DFT results

formula	space group	method	result
Ag2Si2O5	I4/mcm	r2SCAN meta-GGA	volume 16.2 Å³/atom
Pt2Ni11B12	C2/m	r2SCAN meta-GGA	shear modulus 80 GPa; Young's modulus 219 GPa